First-principles data

formula & case & theory & remark & core-level Hf 4f7/2 binding energy (from the vacuum level of the adsorbate-free surface, calibrated to one measured line) [eV] \\
\hline
surface-hydroxylated m-HfO₂(1̄11) (2.3 OH_t and 2.3 OH_br per nm²) & surface Hf atom (bonded to 6 O, and to Cl of the adsorbate; 1.5 Å below the adsorbate-free surface's top heavy atom; one of 2 alike) beside reacted WCl6 (split into Cl5W (on Hf and O) and Cl (on Hf)), surface coverage 0.76 nm⁻² & r²SCAN ΔSCF on r²SCAN+rVV10 geometries & its lab check passed, but had no case like this; its calibration, in a metal, may not carry over; other products may be lower; less sure for a transition metal in a compound & 21.39 \\